Computed values

A surface Ga atom (bonded to 3 O, and to Cl of the adsorbate; 1.1 Å below the adsorbate-free surface's top heavy atom) beside reacted MoO2Cl2 (split into ClMoO2 (on O) and Cl (on Ga)) on amorphous InGaZnO4 with 6.9 OH per nm² (coverage 0.86 per nm²) was studied in PBEsol ΔSCF on r2SCAN+rVV10 geometries (remark: its lab check passed, but had no case like this; one small patch, and a learned potential made the glass; the surface is metastable, as it has a lower form; its calibration, in a metal, may not carry over; other products may be lower), where its binding energy Eb of the gallium 2p3/2 level with respect to the vacuum level of the surface without adsorbates (calibrated to one measured line) equals 1122.27 eV.

A surface Ga atom (bonded to 3 N, and to S of the adsorbate; 0.1 Å above the adsorbate-free surface's top heavy atom) beside reacted EtSH (split into C2H5S (on Ga) and H (on N)) on pristine GaN (10-10) facet (coverage 1.01 per nm²) was studied in r2SCAN ΔSCF on r2SCAN+rVV10 geometries (remark: its lab check passed, but had no case like this; its calibration, in a metal, may not carry over; other products may be lower), where its binding energy Eb of the gallium 2p3/2 level with respect to the vacuum level of the surface without adsorbates (calibrated to one measured line) equals 1121.84 eV.